Computed values

| Crystal | Space group | Case | Method | Remark | Surface energy per unit area [J m-2] |
|---|---|---|---|---|---|
| MoCr | Pm-3m | (110) surface, 6.3 Å film | DFT-HSE06 | doubtful: it includes the strain energy of another functional's geometry | 3.6 |
| RuAl12(0 0 1) | Im-3, no. 204 | 3.7 Å film | DFT-PBEsol | - | 1.3 |
| MgPd3Au3 | P63/m | (10-10) surface, 12.8 Å film | DFT-HSE06 | doubtful: it includes the strain energy of another functional's geometry | 1.2 |
| BaCoF6 | R-3m | (11-20) surface, 10.9 Å film | MACE-MPA-0 (machine-learned potential) | - | 0.2 |
| Ti2SnN(11-20) | R3m, no. 160 | 4.6 Å film | PET-MAD-S 1.6 (machine-learned potential) | - | 1.8 |
| TiNbAu(1 0 0) | P4/nmm, no. 129 | 8.3 Å film | DFT-PBEsol | - | 2.2 |
| FeCoNi4(1 1 0) | Pmm2, no. 25 | 4.0 Å film | SOGGA | doubtful: it includes the strain energy of another functional's geometry | 2.5 |
| Ti6Pb2O(10-10) | P-3m1, no. 164 | 10.3 Å film | DFT-r2SCAN | - | 1.3 |
| Y3PdIn2Al3 | P-62m | (10-10) surface, 6.2 Å film | r2SCAN+SOC | doubtful: it includes the strain energy of another functional's geometry | 1.3 |
| Cu3In(1 0 0) | I4/mmm, no. 139 | 7.6 Å film | DFT-PBEsol | - | 1.4 |
| O3-sodium titanium disulfide(11-20) | - | 13.9 Å film | DFT-HSE06 | doubtful: it includes the strain energy of another functional's geometry | 0.3 |
| AuCu2 | I4/mmm | (110) surface, 4.3 Å film | WC | doubtful: it includes the strain energy of another functional's geometry | 1.6 |
| ScIrO4(0 0 1) | P21/c, no. 14 | 10.5 Å film | r2SCAN+rVV10 | - | 1.6 |
| Ti5MoZn4 | P4/mmm | (110) surface, 8.9 Å film | HISS | doubtful: it includes the strain energy of another functional's geometry | 2.2 |
| Ni3Si4(11-20) | R-3m, no. 166 | 3.6 Å film | DFT-HSE06 | doubtful: it includes the strain energy of another functional's geometry | 1.6 |
| Pd2Zn3Al2(0 0 1) | C2/m, no. 12 | 12.6 Å film | DFT-HSE06 | doubtful: it includes the strain energy of another functional's geometry | 1.7 |
| ScInZnSe3(1 1 0) | Cmcm, no. 63 | 3.7 Å film | DFT-PBEsol | - | 0.6 |
| Ba2MgS2I2 | I4/mmm | (100) surface, 12.4 Å film | TM | doubtful: it includes the strain energy of another functional's geometry | 0.5 |
| ThAsS | P4/nmm | (101) surface, 10.7 Å film | DFT-PBEsol | - | 1.0 |
| Y5NiAu4(1 1 0) | P4/mmm, no. 123 | 7.5 Å film | r2SCAN+rVV10 | doubtful: it includes the strain energy of another functional's geometry | 1.3 |
| LiO3 | Imm2 | (100) surface, 8.2 Å film | DFT-PBEsol | - | 0.3 |
| RuNi4Ga5(1 1 0) | P4/mmm, no. 123 | 4.2 Å film | DFT-PBEsol | - | 1.5 |
| U2Ir2Sn(1 0 0) | P4/mbm, no. 127 | 3.8 Å film | PBEsol+SOC | - | 1.9 |
| TiNiSb(1 1 0) | F-43m, no. 216 | 12.5 Å film | vdW-DF-C09 | doubtful: it includes the strain energy of another functional's geometry | 1.5 |
| Ga2Al3As3Sb2 | Imm2 | (010) surface, 8.3 Å film | DFT-HSE06 | - | 0.6 |
| Tl2RuCl2Br4 | C2/m | (110) surface, 22.6 Å film | SevenNet-l3i5 (machine-learned potential) | - | 0.0 |
| Ca2PtAu(1 0 0) | P21/m, no. 11 | 10.8 Å film | optB88-vdW | doubtful: it includes the strain energy of another functional's geometry | 0.7 |
| Pt2Cu | Cmcm | (001) surface, 5.8 Å film | DFT-r2SCAN | - | 2.1 |
| Fe10Si(1 0 0) | C2/m, no. 12 | 14.9 Å film | DFT-r2SCAN | - | 2.7 |
| Pb2CdSnTe4(11-20) | R3m, no. 160 | 11.2 Å film | HISS | doubtful: it includes the strain energy of another functional's geometry | 0.3 |
| RbBaBr3(1 0 0) | Pmmn, no. 59 | 4.9 Å film | PBEsol+D3(BJ) | - | 0.4 |
| Fe2Pd6Cu | Fmmm | (100) surface, 5.8 Å film | EAM (force field) | - | 1.7 |